{"formula": "Si–O bond-breaking reaction of the SiO2 model cluster Si(OH)2F-OSi(OH)3 with AcOH in water", "case": "3 further explicit waters, etchant at 1 mol/L, associative path", "xc": "ωB97M-V/C-PCM//B3LYP-D4", "remark": "this method missed its lab check", "G_rel of the product complex (25 °C, reference: infinitely separated reactants) [kJ/mol]": 45.9}
{"formula": "Sn at the Cu(111)/β-Si3N4(0001) coincidence interface", "case": "one solute atom per 0.50 nm², matched at 9:1 surface cells, rotated by 0°, Si3N4 strained by -0.3% and -0.3%", "xc": "DFT-r2SCAN", "remark": "not checked against measurements; an idealized interface, with no sites tried inside the Si3N4; the conductor would break within itself first; the fracture surfaces are metastable", "solute segregation energy to the free Cu fracture surface relative to a substitutional site in bulk Cu (negative if bound) [eV]": -1.66}
{"formula": "P-4m2 Si3Ge with 7.5×10²⁰ Al atoms/cm³ occupying 2.08% of the Si positions", "case": "ordered alloy, periodic array of neutral dopants, site beside 2 Si and 2 Ge, at the undoped r2SCAN lattice, site symmetry mm2, no spin-orbit coupling", "xc": "DFT-r2SCAN", "remark": "not checked against measurements; another form is close in energy, and other methods may prefer it", "change in VBM energy due to doping, with the host atom cores as reference [eV]": 0.100, "spectral weight retained by the valence band edge [%]": 96, "Al character of the VBM [%]": 2.1, "CBM shift upon doping, with host-core alignment [eV]": 0.053, "unfolded spectral weight of the conduction band minimum [%]": 98, "percentage contribution of aluminum to the conduction band minimum (CBM) [%]": 1.0}
{"formula": "pair of neutral Ir and Bi atoms in vacuum", "case": "lowest electronic state found, spin-unrestricted", "xc": "scalar-relativistic MP2", "remark": "unlike r2SCAN's", "2M_S at R = 0.9 Å": 0.00, "2M_S at R = 2.4 Å": 0.00}
{"formula": "bare CoSi2(111), ending in a Si-Co-Si trilayer", "case": "surface Si atom (bonded to 3 Co, and to N of the adsorbate; 0.2 Å above the adsorbate-free surface's top heavy atom) beside intact adsorbed SiH2(NHtBu)2, coverage 0.91 per nm²", "xc": "r²SCAN+rVV10", "remark": "at best metastable, as a reacted form is lower", "minimum Si–Co bond length [Å]": 2.29, "distance from Si to its farthest bonded Co neighbor [Å]": 2.33, "substrate–adsorbate bond distance d(Si–N) [Å]": 2.11}
{"formula": "(0001) facet of wurtzite-type ZnO bearing 5.6 bridging hydroxyl (OH) groups per square nanometer", "case": "reaction OH* + BuSH → SBu* + H2O (BuSH = butanethiol), 1.08 nm² cell, gas at 10 Pa", "xc": "transition-state theory on optB88-vdW//r²SCAN+rVV10", "remark": "r2SCAN+rVV10 missed its lab check on sticking probabilities; an upper limit; includes a rearrangement of the surface; no saddle was found; the polar slab has an unscreened field; with estimated vibrations", "log10 of net reaction events per site per second at 150 °C, disregarding competing reactions": 4.4, "log10 of net reaction events per site per second at 250 °C, disregarding competing reactions": 4.4, "log10 of net reaction events per site per second at 350 °C, disregarding competing reactions": 4.3, "log10 of net reaction events per site per second at 450 °C, disregarding competing reactions": 4.3}
{"formula": "ruthenium aluminide", "sg": "Pm-3m", "case": "Mg diffusion by exchange with a vacancy, on Al's site, paired with a vacancy of Al", "xc": "DFT-r2SCAN", "remark": "a structure wasn't relaxed in its final electronic state", "magnesium Bader net charge in the minimum-energy state [e]": 1.59, "Mg magnetic moment in the lowest-energy configuration [μ_B]": 0.0, "ΔV_rel (ground state) [Å³]": 1.9, "nearest magnesium-ruthenium separation in the lowest-energy state [Å]": 2.61, "nearest magnesium-aluminum separation in the lowest-energy state [Å]": 2.94}
{"formula": "P-4m2 Si3Ge with 2.5×10²⁰ Sb atoms/cm³ occupying 2.08% of the Ge positions", "case": "ordered alloy, periodic array of neutral dopants, at the undoped r2SCAN lattice, no spin-orbit coupling", "xc": "LAK on r²SCAN geometries", "remark": "the same calculation in HSE06 missed its lab check", "cc component of the optical mass tensor for undoped host bands rigidly filled to the same electron density [mₑ]": 0.359, "in-plane (⊥ c) electron optical mass for the rigid-band host at equal carrier concentration [mₑ]": 0.515}
{"formula": "melt-quenched amorphous InGaZnO4 (quench rate 270 K/ps)", "case": "In atom (neighbours O at 2.09, 2.16, 2.21, 2.24 and 2.25 Å; H at 1.97 Å; nearest metal In at 3.19 Å; 1.97 Å from the defect) at an O vacancy holding one H (charge 0; as H on metal; the missing O was bonded to 2 In and 1 Ga; nearest metals In at 2.0 Å, Zn at 2.2 Å, Zn at 2.6 Å, Zn at 2.7 Å and Ga at 2.9 Å)", "xc": "HSE06 on r²SCAN geometries", "remark": "a learned potential made the glass; it may ionize in a larger cell", "s-orbital spin population in the atom's PAW sphere [electrons]": 0.001, "p contribution to the atom's net spin in its projector augmented-wave (PAW) sphere [electrons]": 0.003, "d-orbital spin population in the atom's PAW sphere [electrons]": 0.002}
{"formula": "gaseous Si(NCO)3", "case": "name: tris(isocyanato)silicon", "xc": "ωB97X-D3(BJ)", "E_ZPE [eV]": 1.160}
{"formula": "amorphous indium tin zinc oxide with In:Sn:Zn = 3:1:2", "xc": "DFT-r2SCAN", "remark": "a learned potential made the glass; not checked against measurements", "share of linked metal-oxygen polyhedra that share a corner [%]": 72, "share of linked metal-oxygen polyhedra that share an edge [%]": 28, "share of linked metal-oxygen polyhedra that share a face [%]": 1}
{"formula": "decomposition of adsorbed Co(CO)4 to adsorbed Co(CO)3 and adsorbed CO on the Co(0001) surface", "xc": "optB88-vdW//rev-vdW-DF2", "remark": "the same calculation in rev-vdW-DF2 missed its lab check; a ligand is bound by another atom than usual; it probably has a faster way to split; further bonds break past the saddle", "ETS − EIS, with the adsorbed reactant as initial state [eV]": 0.21}
{"formula": "anatase TiO2 co-doped with 1 La substituting for Ti and 1 interstitial Li per 8 formula units", "case": "lowest arrangement found, stress-free, space group P1, the ideal anatase cell's axes a ≤ b", "xc": "PBEsol on r²SCAN+rVV10 geometries", "remark": "this method missed its lab check", "ε∞,aa": 5.87, "b-axis optical permittivity": 5.82, "high-frequency relative permittivity parallel to the c axis": 5.49}
{"formula": "Ir(111) with 3.9 F per nm² on its terrace", "case": "etch step *IrF + *F → IrF2(g) (the Ir is an adatom, and takes F from the terrace), 1.02 nm² cell", "xc": "transition-state theory on r²SCAN+rVV10", "remark": "not checked against measurements; a higher saddle may lie on the way; a structure isn't fully relaxed; the products lie above the transition state", "log10 of the rate constant for crossing the barrier (in s⁻¹) at 25 °C": 1.7, "log10 of the rate constant for crossing the barrier (in s⁻¹) at 250 °C": 6.2, "log10 of the rate constant for crossing the barrier (in s⁻¹) at 600 °C": 8.7}
{"formula": "bare α-Al2O3(0001)", "case": "surface Al atom (bonded to 3 O, and to Cl of the adsorbate; 0.6 Å above the adsorbate-free surface's top heavy atom) beside reacted HCl (split into Cl (on Al) and H (on O)), coverage 0.73 per nm²", "xc": "PBEsol ΔSCF on r²SCAN+rVV10 geometries", "remark": "its lab check passed, but had no case like this; other products may be lower", "ΔBE(Al 2p3/2) vs. the substrate peak [eV]": 0.09}
{"formula": "nickel monoaluminide", "sg": "Pm-3m", "case": "one S atom captured by the Al monovacancy, S next to 8 Ni and 6 Al, including the vacancy's formation, S taken from H2S with release of H2, removed Al referred to the pure element", "xc": "r²SCAN+rVV10 on rescaled r²SCAN geometries", "remark": "not checked against measurements", "solution energy E_sol excluding zero-point energy [eV]": 2.76, "energy of dissolution (r2SCAN ZPVE included) [eV]": 2.63}
{"formula": "α-quartz silicon dioxide", "case": "Sn(Si)-B(Si) pair, charge 0, spin 1/2, about C1 symmetry, nucleus: O with 1 B at 1.49 Å and 1 Si at 1.65 Å, 2.1 Å from the atom with the most spin", "xc": "r²SCAN on HSE06 geometries", "remark": "in a test radical the isotropic part was over 25% off the all-electron value", "Fermi contact hyperfine coupling a_iso of ¹⁷O [MHz]": -59.9, "oxygen-17 anisotropic hyperfine constant b, defined by A∥ = a + 2b [MHz]": -70.6}
{"formula": "amorphous Si3N4 with surface densities of 4.3 NH2 and 4.3 NH per nm²", "case": "reaction HexSH → C6H13S* + H* (by S-H scission, opening one of the surface's Si-N bonds; HexSH = hexanethiol), 1.16 nm² cell, gas at 10 Pa", "xc": "transition-state theory on rev-vdW-DF2//r²SCAN+rVV10", "remark": "this method missed its lab check on sticking probabilities; its edge-sharing tetrahedra may be unusually reactive; one patch of a glass that a learned potential made; the slab has a lower form; with estimated vibrations", "base-10 logarithm of the unimolecular rate constant from the adsorbed state in s⁻¹ at 250 °C": 4.1}
{"formula": "amorphous In2O3", "case": "O atom (bonded to 3 In; 3.00 Å from the defect) at an O vacancy (charge 0; the missing O was bonded to 4 In; nearest metals In at 2.0 Å, In at 2.0 Å, In at 2.4 Å, In at 2.7 Å and In at 4.0 Å)", "xc": "LAK on r²SCAN geometries", "remark": "such values missed their lab check; a learned potential made the glass; it may ionize in a larger cell", "¹⁷O quadrupolar coupling constant C_Q [MHz]": 5.79}
{"formula": "ZrO2:(Y,Nb) in the polar Pca2₁ phase, on 6.25% and 6.25% of cation sites respectively", "case": "stress-free, one quasi-random Zr28Y2Nb2O64 cell", "xc": "r²SCAN+rVV10", "remark": "not checked against measurements", "ε∞ (mean)": 5.09}
{"formula": "tantalum mononitride", "sg": "P-6m2", "case": "freestanding (0001) thin film (t = 0.72 nm), 5 atomic layers, both faces Ta-terminated, with 6.7 O atoms/nm² adsorbed in an ordered layer on the top face", "xc": "PBEsol on rescaled r²SCAN geometries", "remark": "this method missed its lab check on elements' work functions", "work function Φ averaged over both faces [eV]": 5.22}
{"formula": "a-InGaZnO (In:Ga:Zn = 1:1:4)", "case": "In atom (bonded to 5 O; 3.46 Å from the defect) at interstitial H (charge -1; as a hydroxyl; nearest metals Zn at 2.5 Å, Zn at 2.5 Å, Zn at 2.5 Å, Zn at 2.6 Å and Zn at 3.1 Å)", "xc": "LAK on r²SCAN geometries", "remark": "such values missed their lab check, which had only other elements; a learned potential made the glass; metals trap two of the electrons, and in HSE06 such forms are almost never as stable as charge +1", "QCC C_Q for In-115 [MHz]": 247}
{"formula": "gaseous NEtMe", "case": "name: ethylmethylaminyl radical", "xc": "binary-encounter-Bethe (BEB) theory on Hartree-Fock orbitals with an ωB97M-V threshold", "remark": "not checked against measurements", "total EI cross section (10 eV) [Å²]": 0.0470, "total EI cross section (12 eV) [Å²]": 0.221, "total EI cross section (15 eV) [Å²]": 0.873, "total EI cross section (20 eV) [Å²]": 2.89, "total EI cross section (30 eV) [Å²]": 6.22, "total EI cross section (50 eV) [Å²]": 9.17}
{"formula": "the gas-phase dissociation CF3OCF=CF2⁺ → CF2OCFCF2 + F⁺", "case": "parent molecule: perfluoro(methyl vinyl ether)", "xc": "ωB97M-V//ωB97X-D3(BJ)", "remark": "not checked against measurements", "ΔE of dissociation at 0 K [eV]": 13.52}